Calculated properties

Formula  Space group  System  Theory  Result
LaRhGe3  I4mm  (101) surface  DFT (r2SCAN)  surface energy 1.21 J/m2
Hf₂Sr₃O₇  Ccce, No. 68  -  r2SCAN+rVV10  density 7.02 g/cm³; energy above competing phases 14 meV/atom; cohesive energy 6.85 eV/atom